DFT results

Crystal, System, Theory, Remark, Segregation energy from a substitutional site in bulk Al3Sc (negative if bound) [eV]
sulfur atom in place of aluminum at the Σ5 [001](310) symmetric tilt grain boundary in L12 Al3Sc, "substituting for Al 1.0 Å from the boundary plane, one solute atom per 1.06 nm²", DFT (r2SCAN), not checked against measurements, -1.93